First-principles data

LiCa2Nb3O10 (P21/c) was studied in hybrid DFT (HSE06), where its calculated least direct gap equals 3.74 eV.